Crystal & Symmetry & Case & Functional & Lowest optical phonon at the zone centre (negative if imaginary) [cm⁻¹] \\
\hline
trigonal IrKSe$_{2}$ & No. 164 & - & GAM & 88.28 \\
rhombohedral Cu$_{3}$Mg$_{2}$Ni & No. 166 & - & r²SCAN & 105.9 \\
trigonal Cd$_{4}$HgS$_{6}$Zn & No. 156 & fixed Cd$_{4}$HgZnSe$_{6}$ cell & MACE-MPA-0 (machine-learned potential) & 23.93 \\
rhombohedral Ag$_{5}$Sn & No. 155 & - & r²SCAN & 64.87 \\
orthorhombic SiC (silicon carbide) & No. 65 & P = 3 GPa & PBEsol+D3(BJ) & 223.0 \\
rhombohedral Cd$_{5}$Se$_{3}$Te$_{2}$ & No. 160 & -1.5% [0001] uniaxial strain & HSE & 22.36 \\
SrLaAu2Ga2 & P-3m1 & - & MACE-MPA-0 (machine-learned potential) & 54.11 \\
rhombohedral Al$_{5}$As$_{2}$Ga$_{2}$Sb$_{5}$ & No. 160 & - & GGA-PBEsol & 28.87 \\
tetragonal Pd$_{5}$Rh & No. 123 & (100) biaxial strain, ε = -2% & GGA-PBEsol & 78.90 \\
tetragonal Mg$_{2}$Sn$_{2}$Sr & No. 139 & - & r²SCAN & 39.29 \\
trigonal CrGa$_{2}$O$_{4}$ & No. 164 & - & rVV10 & 69.37 \\
NbRh & P4/mmm & - & r²SCAN & 154.1 \\